DFT results

tetragonal Pt-Ni-Cu compound Pt₂NiCu₃ in #141, (001) slab, slab thickness = 22.0 Å by DFT-PBEsol → surface energy σ 2.05 J m⁻²
tetragonal Co-Ga compound CoGa₂ in #123 by PBEsol+DMFT → maximum PM-phase persistent d-shell moment 0.129 Bohr magnetons, maximum instantaneous local moment of a d shell 1.367 Bohr magnetons, mass enhancement factor 1.248
tetragonal W-Rh-Pt compound WRhPt in #107, (110) slab, slab thickness = 5.8 Å by DFT-r2SCAN → avg. NN distance rNN 2.615 Å, film thickness measured between the outermost atomic centers 3.946 Å, minimum nearest-neighbour distance 2.560 Å
LaRhAl11 in P-1, neutral Rh interstitial, 26-atom cell, from the pure elements by DFT-r2SCAN → E_f -0.61 eV
trigonal Mn-Rh-Ga compound MnRh₃Ga₂ in #164, (11-20) slab, slab thickness = 8.5 Å by DFT-r2SCAN → work function φ 4.61 eV
CsKLiSb in P21/m by DFT-HSE06 → theoretical band gap 1.57 eV
tetragonal yttrium bismuth selenide Y₅Bi₄Se in #87, (110) slab, slab thickness = 6.9 Å by DFT-HSE06 → theoretical band gap 0.00 eV
rhombohedral AgF₂H in #166, (11-20) slab, slab thickness = 7.4 Å by DFT-PBEsol → E_vac − E_VBM 6.01 eV
monoclinic magnesium cadmium zinc oxide MgCdZn₄O₆ in #6, neutral Vac_O defect (site 5 of 6), 24-atom supercell, referenced to the pure elements by DFT-HSE06 → E_f 4.49 eV
Ta3Ga2N in P4132, P substituting for N, 25% P by rev-vdW-DF2 (remark: doubtful: the average over energy may be far from the value at the Fermi level itself, and can even change the other way) → near-Fermi-level density of states (DOS, window half-width ≈ 0.4 eV) 0.433 states/eV per atom
tetragonal barium magnesium antimonide BaMg₂Sb₂ in #139, neutral Vac_Ba defect, 45-atom supercell, referenced to the pure elements by DFT (LDA) (remark: doubtful: it includes the strain energy of another functional's geometry) → E_f 3.68 eV
Mn-Co-Zn compound Mn₂CoZn, thin (110)-oriented layer, film thickness ~8 Å by DFT-HSE06 → theoretical band gap 0.00 eV
orthorhombic Y-Ir-Ni-Ga compound Y₂Ir₄NiGa₃ in #21 by DFT-PBEsol → lattice parameter a 5.630 Å, cell length b 5.640 Å, length of lattice vector c 10.74 Å
triclinic C₄K₃N₄O₂Re in #2, neutral Vac_O defect, 28-atom supercell, referenced to the pure elements by DFT-PBEsol → E_f 3.73 eV
monoclinic Ag-Al compound Ag₂Al in #8, (010) slab, slab thickness = 8.7 Å by DFT (LDA) → work function φ 4.28 eV
monoclinic MnO₅Se₂ in #15, (001) slab, slab thickness = 7.6 Å by DFT (LDA) → electron affinity χ 3.41 eV
Zr2InN in Cmcm, (001) surface, 9.2 Å film by DFT-PBEsol → work function φ 3.53 eV
CaAuAlGe in R3m by DFT-PBEsol → near-Fermi-level density of states (DOS, window half-width ≈ 0.4 eV) 0.309 states/eV per atom
cubic Ba₂MgO₆Sb in #225, Si_Sb defect, site fraction 1/4 by r²SCAN+rVV10+SOC (remark: doubtful: the average over energy may be far from the value at the Fermi level itself, and can even change the other way) → near-Fermi-level density of states (DOS, window half-width ≈ 0.4 eV) 0.607 states/eV per atom
orthorhombic AgLaS₂SrTe in #63, neutral Te_S defect, 36-atom host supercell by r²SCAN+SOC → theoretical maximum gap around the Fermi energy 1.394 eV, theoretical electronic gap between occupied and empty levels 1.394 eV
Sn3O4 in P21/c, Cu substituting for Sn (6-fold site), 1 in 12 by PBE0-1/3 → theoretical electronic gap between occupied and empty levels 0.000 eV, total magnetic moment per cell 1 Bohr magnetons, largest on-site spin moment 0.857 Bohr magnetons
beta-BeH₂O₂, As_O defect (site 2 of 2), site fraction 1/16 by PBEsol+D3(BJ) (remark: doubtful: the result may have an error that comes from the set-up or the analysis) → largest on-site spin moment 0.307 Bohr magnetons
Sc4InGa3N8 in P3m1, neutral N vacancy (site 3 of 8), 48-atom cell by DFT-HSE06 → theoretical electronic gap between occupied and empty levels 0.000 eV
orthorhombic Ag₂CaSe₄Te in #74, (110) slab, slab thickness = 8.5 Å by DFT-PBEsol → surface energy σ 0.30 J m⁻²
hexagonal Ba₂Br₃I₃Pb in #189 by DFT-HSE06 (remark: doubtful: the cell and its end members may not have kept one structure) → mixing enthalpy with respect to P-62m BaBrI and P-62m PbBrI 12.05 meV/atom
Sr3Ca5 in R-3m, neutral Sr vacancy (next to 3 Ca and 9 Sr), 32-atom cell, Ca-rich by DFT-PBEsol → E_f 1.09 eV
rhombohedral BiFeO₃, Zn_Bi defect, site fraction 1/6 by DFT-PBEsol (remark: doubtful: the cell isn't fully relaxed) → energy of substitution 0.75 eV
ScIrGa in Pnma, (100) surface, 12.6 Å film by DFT-r2SCAN → avg. NN distance rNN 2.559 Å, film thickness measured between the outermost atomic centers 11.91 Å, minimum nearest-neighbour distance 2.473 Å
hexagonal LaH3O3 in P63/m, (0001) surface, 3.8 Å film by BLYP → electron affinity χ 0.87 eV
tetragonal calcium platinum nickel germanide Ca₂Pt₄NiGe₃ in #115 by r²SCAN+SOC → near-Fermi-level density of states (DOS, window half-width ≈ 0.4 eV) 0.608 states/eV per atom
hexagonal As₂Fe₃PTi₃ in #174 by PBEsol+DMFT → maximum PM-phase persistent d-shell moment 0.465 Bohr magnetons, maximum instantaneous local moment of a d shell 1.780 Bohr magnetons, mass enhancement factor 1.473
tetragonal tantalum niobium telluride TaNbTe₈ in #89 by SCAN (remark: doubtful: the cell and its end members may not have kept one structure) → mixing enthalpy with respect to P4/mcc TaTe₄ and P4/mcc NbTe₄ -0.785 meV/atom